La8AgGa2 [P-1], neutral La vacancy (8-fold site), 33-atom cell
functional: DFT (PBEsol)
DOS within ~0.4 eV of EF: 1.203 states/eV per atom

monoclinic AlHf6Mo [No. 12], Hf_Al (q = 0), periodic cell with 32 atoms
functional: DFT (PBEsol)
DOS within ~0.4 eV of EF: 1.082 states/eV per atom

trigonal SSe3TaW [No. 164], P_Se (site 2 of 3), 1 out of 18
functional: rVV10
DOS within ~0.4 eV of EF: 0.351 states/eV per atom

HfNb2Se6, sheet
functional: HISS
DOS within ~0.4 eV of EF: 0.373 states/eV per atom

trigonal MgYZn [No. 157]
functional: DFT (r2SCAN)
DOS within ~0.4 eV of EF: 0.648 states/eV per atom

HfS4Sb, two-dimensional structure
functional: HSEsol
DOS within ~0.4 eV of EF: 0.223 states/eV per atom

monoclinic AuFeSb4 [No. 14]
functional: hybrid DFT (HSE06)
DOS within ~0.4 eV of EF: 0.286 states/eV per atom

Hf5Co2Au [I4/mcm], Cu substituting for Au, 1 in 4
functional: DFT (r2SCAN)
DOS within ~0.4 eV of EF: 0.847 states/eV per atom

tetragonal Fe2NNiZn [No. 123], Mn_Ni, 16.7% Mn substitution
functional: HISS
DOS within ~0.4 eV of EF: 0.178 states/eV per atom
spin polarization near the Fermi level: -11.75 %
cell spin magnetic moment: 36.9 μB
maximum local spin moment: 3.854 μB

tetragonal CuGaPt2 [No. 139], Vac_Cu (q = 0), periodic cell with 32 atoms
functional: hybrid DFT (HSE06)
DOS within ~0.4 eV of EF: 0.218 states/eV per atom

tetragonal GaIrO4 [No. 109]
functional: DFT (r2SCAN)
DOS within ~0.4 eV of EF: 0.353 states/eV per atom

rhombohedral Ag4Al3Co [No. 160], Vac_Ag (q = 0) (site 4 of 4), periodic cell with 32 atoms
functional: DFT (PBEsol)
DOS within ~0.4 eV of EF: 0.451 states/eV per atom
spin polarization near the Fermi level: -13.14 %
cell spin magnetic moment: 2.084 μB
maximum local spin moment: 0.555 μB